DFT results

low-density a-InGaZnO$_4$ model with ρ = 5.53 g·cm⁻³, Zn atom (neighbours O at 2.01, 2.06, 2.11, 2.16 and 2.28 Å; nearest metal Zn at 2.91 Å; 5.28 Å from the defect) at an O vacancy holding one H (charge 0; as H on metal; the missing O was bonded to 1 In, 1 Ga and 2 Zn; nearest metals Ga at 1.9 Å, Zn at 2.0 Å, In at 2.2 Å, Zn at 2.7 Å and Ga at 3.5 Å)
functional: LAK on r2SCAN geometries
remark: a learned potential made the glass; it may ionize in a larger cell; this form is never the stable one in HSE06
s-projected atomic spin population (PAW sphere): 0.006 electrons
p-orbital spin population in the atom's PAW sphere: 0.004 electrons
d component of the site-projected spin magnetisation (PAW sphere): 0.001 electrons